Calculated properties

r2SCAN+SOC gives a substitutional gold impurity at the copper site (Au_Cu) in IrCuZn6 (Pmm2) (1/4 substitution) a DOS within ~0.4 eV of E_F of 0.284 states/eV per atom. HSE06 gives MoWRh6Al4 (I4/mmm) a DOS within ~0.4 eV of E_F of 0.236 states/eV per atom, a highest Γ-point phonon frequency of the simulation cell of 402.8 cm⁻¹ and a ΔE_mix vs. P4/mmm WRh3Al2 and P4/mmm MoRh3Al2 of -2.313 meV/atom. r2SCAN gives Co2GaGe (Fm-3m) a DOS within ~0.4 eV of E_F of 0.339 states/eV per atom, a spin polarization ratio near the Fermi energy of 20.24 % and a maximum site-projected spin moment of 0.814 Bohr magnetons. r2SCAN predicts that a substitutional arsenic impurity at the tin site (As_Sn) in Ba2SnBiO6 (Fm-3m) (1/4 substitution) has a DOS within ~0.4 eV of E_F of 0.070 states/eV per atom. PBEsol predicts that a neutral titanium monovacancy (V_Ti) in TiNb2N3 (P-6m2) (supercell size: 48 atoms) has a DOS within ~0.4 eV of E_F of 0.325 states/eV per atom. rVV10 predicts that NbWS3Te (Pm) has a DOS within ~0.4 eV of E_F of 0.511 states/eV per atom. r2SCAN+SOC predicts that CaMgSb (I4/mmm) has a DOS within ~0.4 eV of E_F of 0.185 states/eV per atom. PBEsol gives a substitutional vanadium impurity at the titanium site in MAX-phase Ti2GaC (1/16 substitution) a DOS within ~0.4 eV of E_F of 0.377 states/eV per atom. r2SCAN+SOC predicts that a substitutional calcium impurity at the magnesium site (Ca_Mg) in MgSc3Ir2 (P4/mmm) (1/4 substitution) has a DOS within ~0.4 eV of E_F of 0.538 states/eV per atom. r2SCAN gives a substitutional gold impurity at the magnesium site (Au_Mg) (site 2 of 5) in Mg15Mn (P-6m2) (1/30 substitution) a DOS within ~0.4 eV of E_F of 0.391 states/eV per atom, a spin polarization ratio near the Fermi energy of -10.81 % and a maximum site-projected spin moment of 4.372 Bohr magnetons. PBEsol gives a substitutional manganese impurity at the copper site (Mn_Cu) (site 3 of 6) in Pt2NiCu5 (P-4m2) (10% Mn doping) a DOS within ~0.4 eV of E_F of 0.716 states/eV per atom, a spin polarization ratio near the Fermi energy of -6.11 %, a total spin magnetic moment of the cell of 4.704 Bohr magnetons and a maximum site-projected spin moment of 3.643 Bohr magnetons. PBEsol predicts that a substitutional iridium impurity at the cobalt site (Ir_Co) in CoPt3 (I4/mmm) (1/8 substitution) has a DOS within ~0.4 eV of E_F of 1.320 states/eV per atom, a spin polarization ratio near the Fermi energy of -23.31 %, a total spin magnetic moment of the cell of 20 Bohr magnetons and a maximum site-projected spin moment of 1.981 Bohr magnetons. LDA predicts that a substitutional cobalt impurity at the tin site (Co_Sn) in alpha-tin(II) oxide (P4/nmm) (1/16 substitution) has a DOS within ~0.4 eV of E_F of 0.198 states/eV per atom, a spin polarization ratio near the Fermi energy of -55.42 %, a total spin magnetic moment of the cell of 2.835 Bohr magnetons and a maximum site-projected spin moment of 2.275 Bohr magnetons. r2SCAN gives Mo2PtAl9 (R3) a DOS within ~0.4 eV of E_F of 0.374 states/eV per atom. LDA gives D022 Pd3In (remark: doubtful: the average over energy may be far from the value at the Fermi level itself, and can even change the other way) a DOS within ~0.4 eV of E_F of 0.582 states/eV per atom. PBEsol predicts that Y5ZrSb6 (C2/m) has a DOS within ~0.4 eV of E_F of 0.287 states/eV per atom.